Calculations on an O atom (neighbours Zn at 1.98 Å (which has 4 O), Zn at 2.04 Å (4 O), In at 2.18 Å (5 O), In at 2.26 Å (5 O); 2.41 Å from the defect) at an O vacancy (charge +2; the missing O was bonded to 2 In and 1 Zn; nearest metals Zn at 2.2 Å, In at 2.6 Å, In at 2.6 Å, Zn at 2.9 Å and In at 3.1 Å) in amorphous In-Ga-Zn oxide (In:Ga:Zn = 3:1:2) with HSE06 on r2SCAN geometries (remark: such values missed their lab check; a learned potential made the glass; the sign means little, as η is near 1) yield a quadrupole coupling C_Q of ¹⁷O of 1.17 MHz and a field-gradient asymmetry η of 0.85.
With r2SCAN+rVV10, we obtain for the reaction O-H* + ZnEt2 → O-ZnEt* + C2H6 (first ligand exchange) on hydroxylated monoclinic ZrO₂ (1̄11) with a bridging OH density of 4.5 nm⁻² (1.33 nm² cell) a calculated gap of the thin slab with its surface states (before the step) of 4.43 eV and a calculated gap of the thin slab with its surface states (after the step, with any gaseous product gone) of 4.09 eV.
Calculations on the calcium–vacancy complex (Ca_Ga–Va_O) in beta-Ga₂O₃ (charge +3, spin 1, on the Ga site with 4 O at a mean 1.84 Å and the O site with 3 Ga at a mean 1.91 Å, about C1 symmetry, nucleus: Ga with 4 O at 1.81 to 1.91 Å, 1.91 Å from the atom with the most spin, mean of 2 alike) with PBEsol on HSE06 geometries yield a quadrupole coupling eQVzz/h of ⁶⁹Ga of 25.9 MHz and a net spin on the atom (in its Voronoi cell) of -0.005 electrons.
Calculations on an N dangling bond (backed by two Si) with added OH near the interface of Si4O5N2 on Si(001) (4.5 Å into the amorphous Si4O5N2 from interface 2) with DFT (r2SCAN) (remark: one site in one model; this method missed its lab check) yield a O-H bond length (charge state 0) of 0.976 Å, a harmonic O-H stretch wavenumber (charge state 0) of 3548 cm-1, an anharmonic O-H stretch wavenumber (charge state 0) of 3329 cm-1, a harmonic O-D stretch wavenumber (charge state 0) of 2583 cm-1 and an anharmonic O-D stretch wavenumber (charge state 0) of 2467 cm-1.
With r2SCAN-D4/SMD//B3LYP-D4, we obtain for the Si–O cleavage reaction Si(OSiH₃)(CH₃)₂–OSiH₃ + F⁻ + NH₄⁺ in water (cluster model of low-k OSG) (3 further explicit waters, etchant at 1 mol/L, its parts already together, associative path) (remark: this method missed its lab check) a Gibbs energy of the reactant complex relative to the separated reactants (25 °C) of 34.5 kJ/mol, a Gibbs energy of the first transition state relative to the separated reactants (Si-F forms, 25 °C) of 63.8 kJ/mol, a Gibbs energy of the intermediate relative to the separated reactants (adduct, 25 °C) of 61.0 kJ/mol, a Gibbs energy of the second transition state relative to the separated reactants (Si-O breaks, 25 °C) of 75.9 kJ/mol and a Gibbs energy of the product complex relative to the separated reactants (25 °C) of 46.1 kJ/mol.
Calculations on interfacial B in the Rh(111)/SiO₂(0001) coincidence interface (crystalline SiO₂, α-quartz structure, O-terminated) (one solute atom per 0.81 nm², matched at 13:4 surface cells, rotated by 13.9°, SiO2 strained by -1.5% and -1.5%) with DFT (PBEsol) (remark: the same calculation in r2SCAN missed its lab check; an idealized interface, with no sites tried inside the SiO2; a lower, rearranged form isn't counted; the fracture surfaces are metastable; the bare oxygen-rich face may have a lower form) yield a Rice-Wang change in the work of separation per solute atom (negative if embrittling) (solute on the Rh fracture surface) of 1.26 eV.
With r2SCAN+rVV10 with HSE06 band edges, we obtain for copper replacing cadmium (Cu_Cd) in ordered Mg₀.₇₅Cd₀.₂₅Te [#215] (an ordered alloy) (remark: this method missed its lab check) a highest stable charge of 1 e and a lowest stable charge of -1 e.
With optB88-vdW//rev-vdW-DF2, we obtain for SiF* on Ir(100) (1.19 nm² cell) (remark: lies above a mixture of thinner and denser layers in rev-vdW-DF2) a mean formation energy per adsorbate (2.5 per nm², against HF(g), SiH4(g) and H2(g)) of -4.10 eV.
With B3LYP-D4/C-PCM, we obtain for the aqueous cleavage of the Si-O bond of Si(OSiH3)2(O⁻)-OSiH3 (a cluster model of SiO2 in an alkali) by HF (3 further explicit waters, etchant at 1 mol/L, associative path) (remark: this method missed its lab check) a Gibbs energy rise at 25 °C (between the two points that set ωB97M-V's barrier) of 65.5 kJ/mol.
With r2SCAN with half a core hole, we obtain for an O atom (neighbours In at 2.00 Å (which has 4 O), In at 2.08 Å (5 O), In at 2.11 Å (5 O)) in a-InZnO (In:Zn = 2:1) (defect-free, quenched sample 7, 1 eV broadening, energy scale calibrated to ZnO's measured peak) (remark: not checked against measurements; a learned potential made the glass) a peak cross-section of the O K-edge absorption (1st of 3 peaks) of 0.56 Mb, a peak cross-section of the O K-edge absorption (2nd of 3 peaks) of 1.25 Mb and a peak cross-section of the O K-edge absorption (3rd of 3 peaks) of 0.47 Mb.
Calculations on a regular Al-O bond near the interface of Al₂O₃ on As-terminated In₀.₅Ga₀.₅As(001) (1.0 Å into the amorphous Al2O3 from interface 1, the upper As-terminated (001) face of In0.5Ga0.5As against Al2O3, total charge 0, reaction: Al-O + HCl → Al-Cl + H-O) with r2SCAN+rVV10 (remark: one path at one site in one model; the bonds that change differ from those named; an end point may not be fully relaxed; the path dips below its start; not checked against measurements) yield an energy of the initial state relative to the neutral site alone and HCl in the gas of 0.44 eV.
Calculations on Sn on Ga's site next to a vacancy of Ga in wurtzite GaN [P63mc] (charge +1, spin 3/2, about Cs symmetry, nucleus: Ga with 4 N at 1.93 to 1.95 Å, 1.93 Å from the atom with the most spin, mean of 2 alike, the higher in isotropic coupling's size of 2 such) with hybrid DFT (HSE06) (remark: the ground state is unsure; the isotropic part lacks core polarization) yield an isotropic ⁶⁹Ga hyperfine coupling a of -35.1 MHz and an axial ⁶⁹Ga hyperfine coupling b (A∥ = a + 2b) of -0.29 MHz.
With hybrid DFT (HSE06), we obtain for the nitrogen–tin complex (N_As–Sn_Ga) in GaAs (charge 0, spin 1/2, about C3v symmetry, nucleus: As with 3 Ga at 2.45 to 2.46 Å and 1 Sn at 2.67 Å, 4.31 Å from the atom with the most spin, mean of 3 alike) (remark: the isotropic part lacks core polarization; in a test radical the isotropic part was over 25% off the all-electron value) a principal ⁷⁵As hyperfine value (smallest in size) of 110 MHz, a principal ⁷⁵As hyperfine value (middle in size) of 114 MHz and a principal ⁷⁵As hyperfine value (largest in size) of 190 MHz.
Calculations on one H substituting for O in amorphous SnO₂ (charge +1, with H bonded to Sn at 1.79 Å, and 2.56 Å from the nearest O) with DFT (r2SCAN) (remark: a learned potential made the glass; this method's wavenumbers just missed their lab check) yield a highest harmonic wavenumber of H of 1530 cm-1 and a Bader charge of H of -0.43 e.
Calculations on scandium-doped tetragonal Hf₀.₂₅Zr₀.₇₅O₂ (space group P42/nmc) with Sc on 12.5% of its cation sites and compensating vacancies on 3.12% of its O sites (stress-free, one quasi-random Zr21Hf7Sc4O62 cell) with hybrid DFT (HSE06) (remark: not checked against measurements) yield a mean optical permittivity of 4.59.
With r2SCAN with HSE06 band edges, we obtain for Sn on In's site in InAl3As4 [P-43m] (an ordered alloy, with the pure elements as reservoirs) (remark: not checked against measurements) a formation energy with Fermi level in mid gap of 0.77 eV and a most stable charge with Fermi level in mid gap of 1 e.
With optB86b-vdW on r2SCAN geometries, we obtain for Ta on Ni's site in Ni2Si [Pnma] (the lowest of the inequivalent sites, rich limits set by the pure elements or spontaneous vacancies, ignoring other compounds) (remark: not checked against measurements) a solution energy (Ni-rich, Ta from bulk Ta) of 1.10 eV and a solution energy (Si-rich, Ta from bulk Ta) of 0.29 eV.
With r2SCAN molecular dynamics, we obtain for the recoil ejection of ZnCl from the surface of OH-terminated a-InGaZnO₄, reconstructed, then dosed with HCl at 3.4 nm⁻² (kick along the outward normal to the group ZnCl as a whole, which has 2 Zn-O bonds to the surface and whose Zn lies 1.08 Å below the highest atom, 1.16 nm² cell at 0 K, one trajectory after a recoil of 5.227 eV, the departing fragment being the kicked atoms with any ligands that hung on them, less any that have broken away) (remark: may be off, as the trajectory didn't conserve energy well; a learned potential made the glass) a rise of the departing fragment (at 227.8 fs) of 3.50 Å.
Calculations on a near-interface V_Si for SiO₂ on polar-face 4H-SiC (model 4) (6.4 Å into the 4H-SiC from interface 2, the C face, (000-1), of 4H-SiC against SiO2, at a site bonded to 4 C) with hybrid DFT (HSE06) (remark: one site in one model; the defect moves or rebonds away from this site; a broken-symmetry spin state; this method missed its lab check) yield an effective correlation energy U (charge +1) of 0.74 eV, an effective correlation energy U (charge 0) of 0.17 eV and an effective correlation energy U (charge -1) of 0.30 eV.
With r2SCAN+rVV10, we obtain for the etch step (*Si)GeCl3 + Cl2(g) → *SiCl + GeCl4(g) (Cl2 breaking the last Ge-Si back bond; once the site has reacted with 2 Cl2) on Si0.5Ge0.5(100)-(2×1), with one Cl on each dimer atom (at the Ge that starts bonded to Cl at 2.18, Cl at 2.18, Cl at 2.19, Cl at 2.77 and Si at 2.53 Å, whose 2.53 Å bond breaks, 1.22 nm² cell) (remark: includes the strain of a crowded layer; its k-points omit Γ, so the gap may be too wide; may include the relief of strain in an etched pit; one random arrangement of the alloy) a highest occupied level of the slab (after the step, with any gaseous product gone, relative to vacuum) of -6.30 eV and a lowest unoccupied level of the slab (after the step, with any gaseous product gone, relative to vacuum) of -4.78 eV.
Calculations on H interstitial close to the Ge(001)/HfO₂ interface (2.3 Å into the Ge from interface 2, the lower (001) face of Ge against HfO2, bonded to 2 Ge at charge +1, bonded to 1 Ge at charge -1) with HISS (remark: one site in one model; its depth differs with its charge; the same calculation in HSE06 missed its lab check) yield an effective correlation energy U (charge 0) of -1.33 eV.
Calculations on the reaction cyclo[CH(O)CHCHCHCHCH]* → CHCHCHCHCHCHO* on Rh(100) with RPBE//rev-vdW-DF2 (remark: not checked against measurements) yield a reaction energy (each species adsorbed separately) of -0.41 eV.
With ωB97X-D3(BJ), we obtain for the transition state for gas-phase ligand exchange between SiH(OCH₃)₃ and BH₃ to give SiH₂(OCH₃)₂ and BH₂OCH₃ (singlet path) a Si-O distance (breaking bond) of 2.24 Å, a Si-O Mayer bond order (breaking bond) of 0.30, a B-H distance (breaking bond) of 1.40 Å, a B-H Mayer bond order (breaking bond) of 0.42, a Si-H distance (forming bond) of 1.58 Å and a Si-H Mayer bond order (forming bond) of 0.54.
Calculations on the yttrium–vacancy complex (Y_Al–Va_Al) in AlN (charge -3, atom: Al with 4 N at 1.77 to 1.92 Å, 3.2 Å from the defect) with HSE06 ΔSCF on r2SCAN geometries (remark: such values missed their lab check, which had only other elements) yield a core-level Al 2p binding-energy shift (relative to the perfect crystal) of -1.71 eV.
Calculations on mercury replacing germanium (Hg_Ge) in rutile GeO₂ (in its lowest form at each charge) with DFT (r2SCAN) (remark: the supercell may bias an open shell's anisotropy; not checked against measurements) yield a lowest principal value of the elastic dipole (positive if it expands the crystal) (charge 0) of 13.5 eV, a middle principal value of the elastic dipole (positive if it expands the crystal) (charge 0) of 18.9 eV and a highest principal value of the elastic dipole (positive if it expands the crystal) (charge 0) of 25.7 eV.
With CCSD(T)//ωB97X-D3(BJ), we obtain for the reaction of Al(CH₃)(NH₂)₂ with NH₃ to form Al(NH₂)₃ and CH₄ in the gas phase (remark: the same calculation in ωB97M-V missed its lab check on activation energies) an activation enthalpy at 298 K (from separated reactants, singlet path) of 51.8 kJ/mol.
With DFT (r2SCAN), we obtain for germanium replacing molybdenum (Ge_Mo) in Mo₂N [#141] a Bader charge of Ge of 0.13 e, a magnetic moment of Ge of 0 μB, a relaxation volume of 2.1 Å³, a shortest Ge-N distance of 2.34 Å and a shortest Ge-Mo distance of 2.50 Å.
With DFT (r2SCAN), we obtain for Cd migration by the vacancy mechanism in Re [P63/mmc] (on Re's site, paired with a vacancy of Re) (remark: this method missed its lab check on differences between solutes) an activation energy of diffusion with equilibrium vacancies of 4.74 eV and an activation energy of diffusion at a fixed vacancy concentration of 1.48 eV.
With HISS, we obtain for substitutional In on an Hf site near the amorphous HfO₂/amorphous InGa₃Zn₂O₈ interface (1.8 Å into the amorphous HfO2 from interface 1, at a site bonded to 6 O, Fermi level at the VBM of amorphous InGa3Zn2O8, against tetragonal In and hcp Hf) (remark: one site in one model; a hybrid's energy for a metal is a doubtful reference; not checked against measurements) a formation energy (charge +1) of 5.36 eV, a formation energy (charge 0) of 7.95 eV and a formation energy (charge -1) of 9.98 eV.
Calculations on gaseous Ti(C5Me5)(OMe)2 (name: dimethoxo(pentamethylcyclopentadienyl)titanium) with binary-encounter-Bethe (BEB) theory on G0W0 levels//ωB97X-D3(BJ) (remark: not checked against measurements) yield an electron-impact ionization rate coefficient (Maxwellian electrons, kT = 2 eV) of 1.7e-15 m³/s, an electron-impact ionization rate coefficient (Maxwellian electrons, kT = 3 eV) of 1.1e-14 m³/s, an electron-impact ionization rate coefficient (Maxwellian electrons, kT = 5 eV) of 6.1e-14 m³/s and an electron-impact ionization rate coefficient (Maxwellian electrons, kT = 10 eV) of 2.9e-13 m³/s.
With DFT (r2SCAN), we obtain for the (111) InP surface [#216] (20.5 Å slab, relaxed in the 1×1 cell, cut between atomic planes 2.56 Å apart, with In outermost on one side and P on the other) (remark: may depend on the slab's thickness) a work function (on the side cut with In outermost) of 3.98 eV and a work function (on the side cut with P outermost) of 5.37 eV.
Calculations on the copper interstitial (Cuᵢ) in ordered AlSb₀.₅As₀.₅ [#115] (an ordered alloy) with DD-RSH-CAM (remark: a lower state may be missing; spin-orbit coupling matters here, and is left out; a less sure level; may be too deep; less sure for a partly filled d or f shell; this method missed its lab check) yield a transition level above valence band (+1/0) of 1.34 eV and a transition level below conduction band (+1/0) of 0.09 eV.